DFT results

PBEsol predicts that BaCuF₄ [No. 36] (uniaxially strained by +2% along [100]) has a density of states within about 0.4 eV of the Fermi level of 0.311 states/eV per atom and an energy relative to the unstrained cell of 0.915 meV/atom.